Simulation summary

formula	space group	case	functional	remark	result
ordered Sc3Mg0.5Zn0.5O	Fm-3m, #225	(110)-plane biaxial strain: +1.6%	DFT-r2SCAN	-	volume per atom 18 Å³ per atom
Ba2Mo2CO5	P4/mmm, #123	-	DFT (LDA)	-	calculated E_g 0.0 eV
Ba2CrNbO6	Fm-3m, #225	uniaxially strained by +0.8% along [111]	PET-OMat-S (machine-learned potential)	not the ground state	volume per atom 14 Å³ per atom
Zr6GeSb2	P-6, #174	-	r2SCAN-L	-	calculated E_g 0.0 eV
Ba2MnZn2As2O2	I4/mmm, #139	ferromagnetic	WC	-	total magnetic moment per atom 0.5 μB per atom
Hf2ReS5Te	Cm, #8	-	TM	doubtful: it includes the strain energy of another functional's geometry	ΔH_f -1.1 eV/atom
dimanganese phosphide (Mn2P)	P63/mmc, #194	-	DFT-HSE06	-	c33 503.9 GPa; c44 141.1 GPa; Voigt-Reuss-Hill Poisson ratio ν_VRH 0.276; isotropic aggregate V_P 7.696 km/s; isotropic aggregate V_S 4.283 km/s; Debye temperature from elastic constants 639.8 K
Sc6AsP2Sb3	C2/m, #12	-	r2SCAN+SOC	-	D(E) averaged from about 0.4 eV below to about 0.4 eV above E_F 0.199 states/eV per atom